DFT results

Co1 Mn1 S3 (space group P2_1/m) was studied in PBEsol+SOC, where its electronic DOS in a window of about ±0.2 eV centered on the Fermi energy equals 0.459 states/eV per atom, its maximum spin magnetic moment on a single atom equals 2.233 μB and its maximum on-site orbital magnetic moment (absolute value) equals 0.005 μB.
Within PBEsol+D3, a sheet of InSbO3 (space group R-3) (3 layers) is found to have an ionization energy of 5.35 eV.
Ge3 Mg2 O8 (space group C2/m) was studied in GW (G₀W₀@r2SCAN), where its theoretical bandgap energy equals 6.19 eV.
a (111)-oriented AuCu3-type YbSn3 surface (film thickness 5.3 Å) was studied in BEEF-vdW (remark: 4f levels left out), where its theoretical bandgap energy equals 0.00 eV.
Sr2TeBr2 (space group R-3m) was studied in SevenNet-l3i5+D3(BJ) (machine-learned potential) (remark: without LO-TO splitting), where its highest phonon wavenumber at q = 0 (without LO–TO splitting) equals 147 cm-1.
Within PBEsol, a (100)-oriented Bi1 Br1 Mg1 S2 surface (space group C2/m) (film thickness 18.9 Å) is found to have an E_surf of 0.44 J/m2.
Within r2SCAN, a neutral vacant gallium site (VGa) in Ga1 Ru1 U1 (space group P31m) (27-site supercell) (remark: doubtful) is found to have a net μ_spin per cell of 15.53 μB.
Within HSE06, a (10-10)-oriented Pd2 Sb1 Zr1 surface (space group P6_3/mmc) (film thickness 3.8 Å) is found to have a theoretical bandgap energy of 0.00 eV.
An isolated sheet of Nb1 S3 Se1 W1 was studied in r2SCAN-L (remark: doubtful), where its electron work function equals 5.86 eV.
Carbon substituting for nitrogen (CN) (site 5 of 6) in Ba1 N3 W1 (space group P1) (substitution level 1/18) was studied in r2SCAN+rVV10, where its net μ_spin per cell equals 1 μB and its maximum spin magnetic moment on a single atom equals 0.167 μB.
a (100)-oriented Pt2 Rh5 surface (space group I4/mmm) (film thickness 5.4 Å) was studied in HSE06 (remark: doubtful: the cells may differ in a second way, such as a distortion that only some of them made, so their differences needn't come from the stated change), where its electronic DOS in a window of about ±0.2 eV centered on the Fermi energy equals 1.043 states/eV per atom.
Bromine substituting for sulfur (BrS) in Be2 S1 Se1 (space group I-42d) (substitution level 1/8) was studied in HSE06 (remark: doubtful: it includes the strain energy of another functional's geometry), where its ΔE_sub equals 3.14 eV.